First-principles data

Calculations on Ba3LaIn4 (space group P4/mmm, #123) with DFT (r2SCAN) yield a second-order elastic constant C11 of 39.7 GPa, a second-order elastic constant C12 of 22.1 GPa, a second-order elastic constant C13 of 22.9 GPa, a second-order elastic constant C33 of 43.0 GPa, a second-order elastic constant C44 of 24.6 GPa and a second-order elastic constant C66 of 28.0 GPa.